| Formula | Symmetry | Case | Theory | Remark | ΔE_sub [eV] |
|---|---|---|---|---|---|
| Al3 Co1 Cu1 Ir1 | No. 99 | aluminum-site silicon (next to 4 Cu and 4 Ir), substituted fraction x = 1/12 | DFT-LDA | doubtful: it includes the strain energy of another functional's geometry | 0.82 |
| Al3 Cu1 | No. 12 | aluminum-site gallium (next to 8 Al and 4 Cu), substituted fraction x = 1/27 | RPBE | doubtful: it includes the strain energy of another functional's geometry | 0.17 |